Task: estimate the DFT (r2SCAN) result for monoclinic Al$_{5}$BIn$_{2}$N$_{8}$ (Cm).
Answer: average B-site bond length (4 nearest neighbors) 1.730 angstrom

Q: What does DFT (r2SCAN) give for monoclinic BIn$_{5}$P$_{4}$Sb$_{2}$ (Cm)?
A: The average B-site bond length (4 nearest neighbors) is 2.239 angstrom.